Computed values

- Σ83 (735)[11-2] symmetric tilt grain boundary in fcc Rh: r²SCAN minimum Rh-Rh distance 2.47 Å